DFT results

crystal; symmetry; case; method; remark; result
CaBi6V4O20; P-1; -; r2SCAN; -; "shortest V–O distance 1.70 Å; shortest Bi–O distance 2.11 Å; shortest Ca–O distance 2.36 Å"
bulk 2H-tungsten disulfide; -; migration of the cobalt interstitial, charge state 0, unpaired electrons: 1; r2SCAN; this method missed its lab check; energy barrier for diffusion within the (0 0 1) plane 1.02 eV
ferroelectric orthorhombic hafnia; -; scandium–fluorine complex (Sc_Hf–F_O); HSE06; -; "association energy (isolated defects minus complex) for F_O[+] + Sc_Hf[0] -> (F_O–Sc_Hf)[+] 0.28 eV; association energy (isolated defects minus complex) for F_O[+] + Sc_Hf[-] -> (F_O–Sc_Hf)[0] 0.50 eV; association energy (isolated defects minus complex) for F_O[-] + Sc_Hf[-] -> (F_O–Sc_Hf)[2-] 0.25 eV"
monoclinic LaCuSe2; P21/c; self-trapped electron; r2SCAN; no self-trapped carrier was found; trapping energy E_trap 0.00 eV
Ni0.25Mn0.75MoO4; P2/c; random alloy; HSE06; -; theoretical band gap E_g 2.5 eV
triclinic K3AlAs2; P-1; germanium on the arsenic site, site 2i at 0.3 0.66 0.81, in the growth that favours it most; r2SCAN+rVV10 with HSE06 band edges; further charges may be stable; "E_form at the VBM (q = +1) 1.22 eV; E_form at the VBM (q = 0) 0.70 eV; E_form at the VBM (q = -1) 1.45 eV"
monoclinic Cu2UO2(PO4)2; C2/m; (20-1) face, outermost layer O, subsurface P, 2 O and O; r2SCAN; -; E_surf 0.8 J m-2
Ba3Nb2O2(PO4)4; P-1; (001) surface, ending in O over BaO; r2SCAN; -; E_surf 0.4 J m-2
double perovskite BYNO; -; (110) face, outermost layer 2 O, subsurface Ba2YNbO2, from the bulk band edges; r2SCAN; -; electron affinity χ 2.4 eV
monoclinic IGZO; P2/m; tin–nitrogen complex (Sn_Ga–N_O), an ordered alloy; PBE0; "the host may rearrange around N_O–Sn_Ga(+3); the host may rearrange around N_O(+2)"; association energy (isolated defects minus complex) for N_O[2+] + Sn_Ga[+] -> (N_O–Sn_Ga)[3+] -0.76 eV
orthorhombic SbAsSe3; Pnma; germanium on the arsenic site; r2SCAN+rVV10 with HSE06 band edges; -; "number of unpaired spins in charge state 0 1; number of unpaired spins in charge state -1 0.00"
CdZnSe (75% Cd); P63mc; random alloy; r2SCAN+rVV10; -; average volume per atom 27 Å3/atom